[LDA] VTe2, sheet, two layers, turned 180°, Te over V: maximum local spin moment = 0.598 μ_B, bilayer E_bind per unit area = 0.305 J/m^2
[PET-OMat-S (machine-learned potential)] TiNbC [P3m1, no. 156]: elastic constant C44 = 33.36 GPa, ω_max(Γ) of the simulation cell = 601.0 cm-1, ν (Hill average) = 0.343, longitudinal acoustic velocity (polycrystalline average) = 6.309 km/s, polycrystalline transverse sound velocity = 3.084 km/s, Debye temperature from elastic constants = 430.4 K
[PBE+D3(BJ)] Re₄S₂Se₅Te [P3m1, no. 156]: ΔHf = -0.14 eV per atom
[LDA] SrPbPI, two-dimensional structure, bilayer, parallel stacking, Pb over I: calculated electronic band gap = 0.00 eV